DFT results

formula & space group & functional & average volume per atom [Å³/atom] \\
\hline
Al$_4$Ir$_2$Rh & R$\bar{3}$m & SevenNet-l3i5 (machine-learned potential) & 15.1 \\